Calculated properties

We ran HSE06@PBE on the (010) surface plane of orthorhombic Cd1 Cl4 Na2 in No. 55 (t_film = 11.8 Å) and found that its conduction band minimum below the vacuum level is 2.8 eV. When a two-dimensional structure of monoclinic Hf2 S4 Se2 Zr1 in No. 12 (2-layer slab) is calculated with PET-OMAD-S+D3(BJ) (machine-learned potential), the cleavage energy is 0.7 J m-2. We ran PBE on the (001) surface plane of tetragonal Au4 Ti1 in No. 87 (t_film = 5.9 Å) and found that its density of states within about 0.2 eV of the Fermi energy is 0.911 states/eV per atom. When a V_Bi (q = 0) center in rhombohedral Bi1 Lu1 Sb1 Sc1 in No. 160 (pure-element reservoirs, 28-atom supercell) is calculated with PBE (remark: doubtful), the E_form is 2.6 eV. When the (112̄0) surface plane of rhombohedral BiAlO₃ (t_film = 8.1 Å) is calculated with HSE06@PBE, the conduction band minimum below the vacuum level is 2.2 eV. When orthorhombic Ga1 N3 Sc2 in No. 36 is calculated with PBE (remark: doubtful: it includes the strain energy of another functional's geometry), the enthalpy of formation is -1.3 eV atom⁻¹. We ran HSE06@PBE on the (11-20) surface of MgCdSTe in P3m1 (8.6 Å film) and found that its calculated band-gap energy is 2.7 eV. We ran LDA on the (001) surface of SrNiO2 in Cmcm (5.6 Å film) (remark: doubtful: it includes the strain energy of another functional's geometry) and found that its specific surface energy is 1.5 J m-2. When the (110) surface plane of cubic Re1 Te2 in No. 205 (t_film = 9.2 Å) is calculated with PBEsol, the mean NN distance is 2.618 Å, the slab thickness between the outermost nuclei is 8.495 Å and the minimum interatomic distance is 2.542 Å. We ran LDA on a (100) thin film of Co1 Fe1 Ni1 (approximately 12 Å in thickness, {0001}-oriented with respect to the parent hexagonal axes) and found that its density of states within about 0.2 eV of the Fermi energy is 1.508 states/eV per atom, its spin polarisation of the electronic states near the Fermi level is 3.91 % and its maximum site-projected spin moment is 1.691 Bohr magnetons. We ran r²SCAN on a P_As center in tetragonal Ag1 As2 Ni1 Sr1 in No. 119 (25% P doping, +2% biaxial strain in the (001) plane) and found that its density of states within about 0.4 eV of the Fermi energy is 0.354 states/eV per atom. When hexagonal Al3 La1 Mg2 in No. 191 is calculated with PBEsol, the density of states within about 0.4 eV of the Fermi energy is 0.483 states/eV per atom. We ran vdW-DF-cx on monoclinic Cl6 Mn1 Ni2 in No. 12 (remark: doubtful: it includes the strain energy of another functional's geometry) and found that its enthalpy of formation is -0.9 eV atom⁻¹. We ran r²SCAN+D4 on rhombohedral S1 Sb2 Se1 Te1 in No. 160 and found that its conduction-band effective mass is 0.60 m₀. We ran HSE06 on a Sᵢ (q = 0) center in trigonal S3 Se1 Sn1 Ti1 in No. 156 (24-atom supercell) and found that its calculated energy of the lowest unoccupied state relative to the highest occupied state is 0.000 eV. When tetragonal Ca1 Ga2 Si2 in No. 139 is calculated with MACE-MPA-0 (machine-learned potential), the enthalpy of formation is -0.2 eV atom⁻¹.